Calculated properties

OAc⁻ formation from gaseous Ge(OAc)<sub>2</sub> by electron-induced ion-pair dissociation, leaving Ge(OAc)⁺ was studied in ωB97M-V//ωB97X-D3(BJ) (remark: not checked against measurements), where its E<sub>th</sub> (thermochemical, 0 K) equals 7.71 eV.
the gas-phase dissociative electron attachment e⁻ + SiH3Ph → SiH3 + Ph⁻ was studied in r²SCAN-D4//ωB97X-D3(BJ) (remark: not checked against measurements), where its E<sub>th</sub> (thermochemical, 0 K) equals 2.95 eV.
the gas-phase dissociative ionization e⁻ + NMe2Pr → CH2NMe2 + C2H5⁺ + 2 e⁻ (parent molecule: N,N-dimethylpropylamine) was studied in PBE0-D3(BJ)//ωB97X-D3(BJ), where its E<sub>th</sub> (thermochemical, 0 K) equals 11.36 eV.
the gas-phase DI channel e⁻ + CuI<sub>2</sub> → 2e⁻ + CuI⁺ + I was studied in PBE0-D3(BJ)//ωB97X-D3(BJ) (remark: not checked against measurements; the double hybrid and the other functionals disagree; includes a large, rough spin-orbit shift), where its E<sub>th</sub> (thermochemical, 0 K) equals 10.71 eV.
the gas-phase dissociative ionization e⁻ + TeMe(CF3) → Te(CF3) + CH3⁺ + 2 e⁻ was studied in ωB97M-V//ωB97X-D3(BJ) (remark: not checked against measurements), where its E<sub>th</sub> (thermochemical, 0 K) equals 12.06 eV.
Within PBE0-D3(BJ)//ωB97X-D3(BJ), dissociative electron attachment to gas-phase InH<sub>2</sub>(NiPr<sub>2</sub>) yielding InH(NiPr<sub>2</sub>)⁻ + H (remark: not checked against measurements) is found to have an E<sub>th</sub> (thermochemical, 0 K) of 1.29 eV.
Within ωB97M-V//ωB97X-D3(BJ), the gas-phase dissociative ionization e⁻ + GaMe2(SMe) → GaMe(SMe) + CH3⁺ + 2 e⁻ (remark: not checked against measurements) is found to have an E<sub>th</sub> (thermochemical, 0 K) of 12.92 eV.
Within r²SCAN-D4//ωB97X-D3(BJ), the gas-phase dissociative electron attachment e⁻ + Ru(PhEt)(cod) → Ru(cod)⁻ + PhEt (PhEt: ethylbenzene, cod: 1,5-cyclooctadiene) (remark: not checked against measurements) is found to have an E<sub>th</sub> (thermochemical, 0 K) of 2.36 eV.
the gas-phase dissociative ionization e⁻ + Co(CO)(NO)(NCMe) → Co(CO)(NCMe) + NO⁺ + 2 e⁻ (NCMe: acetonitrile) was studied in r²SCAN-D4//ωB97X-D3(BJ) (remark: not checked against measurements; the double hybrid and the other functionals disagree), where its E<sub>th</sub> (thermochemical, 0 K) equals 11.77 eV.
the gas-phase DEA channel Ru(CO)<sub>2</sub> + e⁻ → Ru(CO)⁻ + CO was studied in PBE0-D3(BJ)//ωB97X-D3(BJ) (remark: not checked against measurements), where its E<sub>th</sub> (thermochemical, 0 K) equals 0.82 eV.
Within PBE0-D3(BJ)//ωB97X-D3(BJ), dissociative electron attachment to gas-phase SiF<sub>2</sub>(NH<sub>2</sub>)<sub>2</sub> yielding F⁻ and SiF(NH<sub>2</sub>)<sub>2</sub> (remark: not checked against measurements) is found to have an E<sub>th</sub> (thermochemical, 0 K) of 3.58 eV.
Within r²SCAN-D4//ωB97X-D3(BJ), the gas-phase dissociative ionization e⁻ + AlH(NEtMe2) → Al(NEtMe2) + H⁺ + 2 e⁻ (remark: not checked against measurements) is found to have an E<sub>th</sub> (thermochemical, 0 K) of 16.60 eV.
dissociative electron attachment to gas-phase SiH<sub>3</sub>(NC<sub>4</sub>H<sub>8</sub>) yielding SiH<sub>2</sub>(NC<sub>4</sub>H<sub>8</sub>)⁻ + H (ligand: pyrrolidino) was studied in PBE0-D3(BJ)//ωB97X-D3(BJ) (remark: not checked against measurements), where its E<sub>th</sub> (thermochemical, 0 K) equals 2.54 eV.
Within ωB97M-V//ωB97X-D3(BJ), the gas-phase ion-pair formation e⁻ + ScH(NHMe)2 → Sc(NHMe)2⁺ + H⁻ + e⁻ (remark: not checked against measurements) is found to have an E<sub>th</sub> (thermochemical, 0 K) of 7.93 eV.
the gas-phase ion-pair formation e⁻ + SeOCl2 → SeCl2⁺ + O⁻ + e⁻ was studied in PBE0-D3(BJ)//ωB97X-D3(BJ) (remark: not checked against measurements), where its E<sub>th</sub> (thermochemical, 0 K) equals 11.42 eV.
Within B2GP-PLYP-D3(BJ)//ωB97X-D3(BJ), the gas-phase electron-impact dissociative ionization ZrF + e⁻ → Zr⁺ + F + 2e⁻ (remark: not checked against measurements; a ground state's spin is unsure; spin-contaminated; an atom's spin-orbit lowering may be too small) is found to have an E<sub>th</sub> (thermochemical, 0 K) of 12.82 eV.
the gas-phase reaction e + AuCl(C<sub>2</sub>H<sub>4</sub>) → Au(C<sub>2</sub>H<sub>4</sub>) + Cl⁺ + 2e was studied in CCSD(T)//ωB97X-D3(BJ) (remark: not checked against measurements), where its E<sub>th</sub> (thermochemical, 0 K) equals 17.34 eV.
the gas-phase dissociative ionization e⁻ + GeMe3(NEtMe) → GeMe3 + NEtMe⁺ (rearranged) + 2 e⁻ was studied in r²SCAN-D4//ωB97X-D3(BJ) (remark: not checked against measurements), where its E<sub>th</sub> (thermochemical, 0 K) equals 8.26 eV.
Within PBE0-D3(BJ)//ωB97X-D3(BJ), the gas-phase dissociative electron attachment e⁻ + In(MeCp)Me → In(MeCp)⁻ + CH3 (remark: not checked against measurements) is found to have an E<sub>th</sub> (thermochemical, 0 K) of 0.37 eV.
Within CCSD(T)//ωB97X-D3(BJ), the gas-phase ion-pair formation e⁻ + SbH2F → SbHF⁺ + H⁻ + e⁻ (remark: not checked against measurements) is found to have an E<sub>th</sub> (thermochemical, 0 K) of 10.64 eV.
Within r²SCAN-D4//ωB97X-D3(BJ), the gas-phase reaction e + CFCl<sub>2</sub>Br → CFClBr + Cl⁺ + 2e is found to have an E<sub>th</sub> (thermochemical, 0 K) of 16.05 eV.
the gas-phase dissociative electron attachment e⁻ + MoCpMe2 → MoMe2 + Cp⁻ was studied in B2GP-PLYP-D3(BJ)//ωB97X-D3(BJ) (remark: not checked against measurements; a ground state's spin is unsure), where its E<sub>th</sub> (thermochemical, 0 K) equals 1.62 eV.
the dissociative attachment process e + CF₃OCHF₂ → H⁻ + CF₃OCF₂ in the gas phase (parent molecule: difluoromethyl trifluoromethyl ether) was studied in PBE0-D3(BJ)//ωB97X-D3(BJ) (remark: not checked against measurements), where its E<sub>th</sub> (thermochemical, 0 K) equals 3.66 eV.
dissociative electron attachment to gas-phase SiF<sub>2</sub>ClI yielding SiF<sub>2</sub>I⁻ + Cl was studied in CCSD(T)//ωB97X-D3(BJ) (remark: not checked against measurements), where its E<sub>th</sub> (thermochemical, 0 K) equals 1.91 eV.
Within ωB97M-V//ωB97X-D3(BJ), the gas-phase dissociative ionization e⁻ + iPrNH2 → (CH3)2CNH2⁺ + H + 2 e⁻ (parent molecule: isopropylamine) is found to have an E<sub>th</sub> (thermochemical, 0 K) of 9.00 eV.
Within ωB97M-V//ωB97X-D3(BJ), the gas-phase ion-pair formation e⁻ + Nb(NtBu)F → Nb(NtBu)⁺ + F⁻ + e⁻ (remark: not checked against measurements) is found to have an E<sub>th</sub> (thermochemical, 0 K) of 8.98 eV.
Within B2GP-PLYP-D3(BJ)//ωB97X-D3(BJ), dissociative electron attachment to gas-phase SiOI yielding SiO⁻ + I (remark: not checked against measurements) is found to have an E<sub>th</sub> (thermochemical, 0 K) of 0.52 eV.
the gas-phase dissociative electron attachment e⁻ + AsFCl → AsCl⁻ + F was studied in ωB97M-V//ωB97X-D3(BJ) (remark: not checked against measurements), where its E<sub>th</sub> (thermochemical, 0 K) equals 3.07 eV.
Within CCSD(T)//ωB97X-D3(BJ), the gas-phase dissociative electron attachment e⁻ + AlMeCl → AlCl⁻ + CH3 (remark: not checked against measurements) is found to have an E<sub>th</sub> (thermochemical, 0 K) of 1.27 eV.
Within B2GP-PLYP-D3(BJ)//ωB97X-D3(BJ), the gas-phase dissociative ionization e⁻ + Ru(acac)(cod) → Ru(cod) + acac⁺ (rearranged) + 2 e⁻ (acac: acetylacetonato, cod: 1,5-cyclooctadiene) (remark: not checked against measurements) is found to have an E<sub>th</sub> (thermochemical, 0 K) of 12.50 eV.
the gas-phase dissociative ionization e⁻ + In(dmae) → In⁺ + dmae + 2 e⁻ (dmae: 2-dimethylaminoethoxo) was studied in r²SCAN-D4//ωB97X-D3(BJ) (remark: not checked against measurements), where its E<sub>th</sub> (thermochemical, 0 K) equals 9.45 eV.
Within r²SCAN-D4//ωB97X-D3(BJ), the electron-induced heterolytic cleavage LaCl<sub>2</sub>Br → LaClBr⁺ + Cl⁻ in the gas phase (remark: not checked against measurements) is found to have an E<sub>th</sub> (thermochemical, 0 K) of 7.64 eV.